Crystal & Symmetry & System & Functional & DFT band gap in the half-Heusler structure [eV] \\
\hline
HPTh & No. 194 & type: half-Heusler & the relaxation of a second structure type (LDA) & 0.00 \\
AsBeLi & No. 129 & - & the relaxation of a second structure type (r2SCAN) & 1.35 \\